ordered Zr1.5Ti1.5Sn (Pm) | PET-OMAD-S (machine-learned potential) | volume: 19.6 Å³/atom
Ta4CoNiAl6 (P2/m) | r2SCAN | volume: 14.6 Å³/atom
CoNiZr4 (Cmme) | PBEsol | volume: 17.6 Å³/atom
GeCr2VSe4S2 (P1) | PBEsol | volume: 18.9 Å³/atom
AgAu3Ga4O8 (R-3m) | PBE0+SOC | volume: 12.0 Å³/atom
Mo2N3Ta (P-31m) | PET-MAD-S 1.6 (machine-learned potential) | volume: 10.3 Å³/atom
CuLaY2 (P4/mmm) | PBEsol | volume: 26.4 Å³/atom
ordered LaIn0.25Ga0.75 (R-3m) | PET-MAD-S 1.6 (machine-learned potential) | volume: 27.6 Å³/atom
ordered CaTa0.5Nb1.5Ru3 (I4mm) | SevenNet-l3i5 (machine-learned potential) | volume: 17.3 Å³/atom
GaN6Sc4Y (P3m1) | PET-OMat-S+D3(BJ) (machine-learned potential) | volume: 11.4 Å³/atom
Bi3S2SbSe2Te2 (Pm) | r²SCAN+D3(BJ) | volume: 30.1 Å³/atom
CHf6N (P312) | SevenNet-l3i5 (machine-learned potential) | volume: 17.6 Å³/atom
LaYRuPd (F-43m) | PBEsol | volume: 21.1 Å³/atom
AgInMg2Se4 (I-42m) | N12 | volume: 26.6 Å³/atom
AgCdLiSe4Si (I-4) | HSE06 | volume: 24.9 Å³/atom
vacancy-ordered double perovskite Br6Rb2Ti | LDA | volume: 28.6 Å³/atom
ordered Ba0.5Ca0.5Y2O4 (F-43m) | AM05 | volume: 16.5 Å³/atom
Ba2SrWO6 (C2/m) | PBEsol | volume: 15.5 Å³/atom
Ba2MgSr6 (Immm) | PET-MAD-S 1.6 (machine-learned potential) | volume: 52.9 Å³/atom
CeRu4Sn6 (I-42m) | r2SCAN | volume: 21.1 Å³/atom
AlGaMn (Amm2) | MACE-MPA-0 (machine-learned potential) | volume: 16.4 Å³/atom
BaGeIrSn (P4/nmm) | PBEsol | volume: 26.1 Å³/atom
Fe6PdPt (P4/mmm) | MACE-MPA-0 (machine-learned potential) | volume: 13.0 Å³/atom
Ba2Ga3Si (P-6m2) | PBEsol | volume: 26.9 Å³/atom
CuGaN2Ti4 (P-6m2) | PET-OMat-S (machine-learned potential) | volume: 12.9 Å³/atom
Lu3O12Sb3Te (P1) | MACE-MPA-0+D3(BJ) (machine-learned potential) | volume: 13.6 Å³/atom
In3Ga2As3Sb2 (Imm2) | PBEsol | volume: 28.3 Å³/atom
Al2BP3 (Imm2) | r2SCAN | volume: 17.3 Å³/atom
ordered WS1.5Te0.5 (C2/m) | PET-MAD-S 1.6+D3(BJ) (machine-learned potential) | volume: 19.8 Å³/atom
AuPd8Sn2 (Immm) | PET-OMat-S (machine-learned potential) | volume: 17.0 Å³/atom
Au2AgZn4 (C2/m) | PBEsol | volume: 16.2 Å³/atom
AuRb3Sn4 (Pmmn) | r²SCAN+D3(BJ) | volume: 38.5 Å³/atom